Crystal	Space group	Method	Total magnetic moment per atom [μB/atom]
Ba3MgTl	Cmcm, orthorhombic	r²SCAN+rVV10	0.00
CaGe4O9	P321	DFT-r2SCAN	0.00
SiPN3	Cc, monoclinic	DFT-r2SCAN	0.00
Mg2PtO4	Imma, orthorhombic	r²SCAN+rVV10	0.00
Zn2SiSe4	I-42m, tetragonal	DFT-HSE06	0.00
V5Cr	Cmmm, orthorhombic	DFT-r2SCAN	0.20
Ca3Gd2Bi3	P63/mcm	DFT-r2SCAN	2.12
Ba3GeO	Pnma, orthorhombic	r²SCAN+rVV10	0.00
Mg2CdTeSe2	Cmc2_1, orthorhombic	DFT-r2SCAN	0.00
Ti4MoC5	P6_3/mmc, hexagonal	DFT-r2SCAN	0.00
discandium carbide (Sc2C)	P-3m1, trigonal	rev-vdW-DF2	0.00
CaSnO3	Pnma	r²SCANh	0.00